calcium scandium oxide (space group Pnma)
functional: DFT (r2SCAN)
formation energy: -3.70 eV/atom

Hg2Zn2TeSe3 (space group C2)
functional: r2SCAN+rVV10
density: 6.95 g/cm³
energy above competing phases: 47 meV/atom
cohesive energy: 2.40 eV/atom